First-principles data

We ran r²SCAN+rVV10 on Na2LiTaS4 [P-42m] and found that its ΔE(VB1–VB2) is 0.00 eV.

We ran r2SCAN meta-GGA on TmZnGa [P63/mmc, hexagonal] (remark: metallic, and in good metals electrons carry most of the heat) and found that its bulk/shear modulus ratio is 1.30, its longitudinal sound velocity is 4.43 km/s, its transverse speed of sound is 2.73 km/s, its mean sound speed is 3.02 km/s, its Debye temperature TD is 336 K and its minimum lattice thermal conductivity κ_min is 0.77 W/mK.